## indium gallium oxide (amorphous, 1 In per 5 Ga), O atom (bonded to 3 Ga at 1.85 to 1.93 Å) (the lower in coupling of 2 such), defect-free quenched configuration #8
HSE06 on r²SCAN geometries results
remark: such values missed their lab check; a learned potential made the glass
quadrupole coupling C_Q of ¹⁷O: 5.42 MHz